wurtzite Al0.67Sc0.33N with 8.33% La on the cation sublattice, (0001) film, in-plane biaxial strain 0%, a single quasi-random Al28Sc16La4N48 configuration | r²SCAN+rVV10 (remark: not checked against measurements) | ε⊥^S (static, E ⊥ c) 11.27 | κ33 (static, fixed strain) 15.11
wurtzite Al0.75Sc0.25N with La on 8.33% of the cation sites, (0001) film at -3% biaxial strain, one quasi-random Al32Sc12La4N48 cell | r²SCAN+rVV10 (remark: not checked against measurements) | ε⊥^S (static, E ⊥ c) 10.70 | κ33 (static, fixed strain) 13.52